First-principles data

TaVN₂ (space group P-6m2), (0001) in-plane biaxial strain of +2% by PET-OMAD-S (machine-learned potential) (remark: without LO-TO splitting) -> maximum zone-center phonon frequency (no LO-TO splitting) 635 cm⁻¹
TaMoS2Te2 (space group P3m1) by LDA -> electronic density of states near the Fermi level (within about 0.2 eV) 0.603 states/eV per atom
Zr2VRu3Si3 (space group Amm2), +4.5% uniaxial strain along [001] by SevenNet-0 (machine-learned potential) -> strain energy Es 13.14 meV per atom, tension-positive uniaxial stress 6.271 GPa
ordered Hf₀.₅Ti₀.₅Si (space group Pmn2₁) by PBE -> electronic density of states near the Fermi level (within about 0.2 eV) 0.279 states/eV per atom
YMoSe3 (space group P3m1), +2.4% biaxial strain in the (0001) plane by PBE -> net spin moment 0.36 μB per atom
Cs2MoNaF6 (space group Fm-3m), +1.2% biaxial strain in the (111) plane by optB86b-vdW -> net spin moment 0.30 μB per atom
ordered Si₀.₅Ge₀.₅ (space group P6₃/mmc) by PBE -> mean carrier speed at the Fermi energy 11.71 10⁵ m/s, relative total energy (Cm phase taken as zero) 326.1 meV per atom
TiBr₃, atomically thin sheet, uniaxial Δa/a0 = -1.5%, with a the shortest lattice vector by PBE -> calculated bandgap 0.00 eV
10H-ZnS, P63mc (form 1) before relaxation by PBEsol -> lattice parameter along the a axis 3.783 Å, unit cell dimension c 30.92 Å, D_calc 4.222 g cm⁻³, avg. NN distance rNN 2.317 Å, smallest separation between any zinc atom and another atom 2.316 Å; vs experiment: a = 3.824, c = 31.2 Å (wurtzite 10H); ZnS (phase not stated): density 4.09 g/cm³ (298 K, CVD)
MgGeO₃ (space group R3m) by rev-vdW-DF2 -> lattice parameter along the a axis 3.110 Å, unit cell dimension c 22.73 Å, D_calc 3.791 g cm⁻³, avg. NN distance rNN 1.924 Å; vs experiment: MgGeO3 (ilmenite, R-3): density 4.97 g/cm³
Cs₂AgInCl₆ double perovskite, at a pressure of 1 GPa by LDA -> calculated direct band gap 0.604 eV
ZrS₂ (space group Pca2₁), under uniaxial strain of -0.75% in the [100] direction by GFN1-xTB (tight binding) (remark: doubtful) -> average electron effective mass 2.73 m_e